When a (010)-oriented surface of BaAu2SnS4 [#23] (7.7 Å film) is calculated with hybrid DFT (HSE06), the specific surface energy is 0.06 J m-2.

We ran DFT (LDA) on a (100)-oriented surface of Pt2CuAl [#139] (6.0 Å film) and found that its density of states N(E) averaged over approximately EF ± 0.2 eV is 0.373 states/eV per atom.

We ran DFT (PBEsol) on tungsten on the titanium site (WTi) in ε-Ti2N [#136] (1 in 16) and found that its density of states N(E) averaged over approximately EF ± 0.4 eV is 0.494 states/eV per atom.

When germanium on the silicon site (GeSi) in Ta2MoSi2 [#127] (1 in 12) is calculated with hybrid DFT (HSE06), the ΔE_sub is 0.77 eV.

When CuAl2O4 [#227] is calculated with DFT (r2SCAN), the density of states N(E) averaged over approximately EF ± 0.4 eV is 0.426 states/eV per atom, the spin polarization near the Fermi level is -97.09 % and the maximum local spin moment is 0.672 μB.

When tin on the aluminum site (SnAl) (next to 6 Al, 3 Ta and 3 Ti) in Ti3Ta2Al2C3 [#160] (1 in 8) is calculated with DFT (r2SCAN), the lattice parameter a is 3.088 angstrom, the c-axis length is 48.89 angstrom, the average distance from the dopant site to its 12 nearest neighbors is 2.992 angstrom and the ΔV_atom/V_atom is 0.672 %.

We ran MACE-MPA-0 (machine-learned potential) on the (001) surface of PuSb [Fm-3m] (12.3 Å film) and found that its specific surface energy is 0.61 J m-2.

When NbMoPt2Al4 [Pmm2] is calculated with HSEsol, the density of states N(E) averaged over approximately EF ± 0.4 eV is 0.466 states/eV per atom.

We ran DFT (LDA) on a (001) thin film of FeCo6Ni2 (about 10 Å thick (on the ordered crystal's own axes)) and found that its workfunction is 4.60 eV.

We ran r2SCAN+rVV10 on zinc on the indium site (ZnIn) in Ni2AuIn2 [#127] (1 in 12) and found that its density of states N(E) averaged over approximately EF ± 0.4 eV is 0.501 states/eV per atom.

When Ge substituting for C in TlBC4N4 [C2/c] (1 in 16) is calculated with DD-RSH-CAM, the calculated largest eigenvalue gap in the neighborhood of the Fermi level is 5.548 eV and the calculated occupied-unoccupied gap is 5.548 eV.

We ran hybrid DFT (HSE06) on a neutral vacancy on the molybdenum sublattice (VMo) in Ta2Mo [#139] (27-atom cell, Ta-rich) (remark: doubtful: it includes the strain energy of another functional's geometry) and found that its formation energy E_f is 2.50 eV.

We ran r2SCAN+rVV10 on a 2D slab of In2SiS2Se [#2] (2 layers) and found that its average nearest-neighbor distance is 2.392 angstrom, its thickness d from the bottommost to the topmost atom is 10.19 angstrom and its average interlayer spacing is 5.915 angstrom.

When KAuBr6 [P-1] is calculated with GW (G0W0@PBE), the calculated largest eigenvalue gap in the neighborhood of the Fermi level is 2.871 eV and the calculated occupied-unoccupied gap is 2.871 eV.

When Pt substituting for Cu in CuC2N3 [Cmcm] (1 in 6) is calculated with PBE0, the calculated largest eigenvalue gap in the neighborhood of the Fermi level is 1.584 eV and the calculated occupied-unoccupied gap is 0.000 eV.

When Hf2GaC [#166] is calculated with DFT (PBEsol), the Debye characteristic temperature from elastic data is 387.3 K.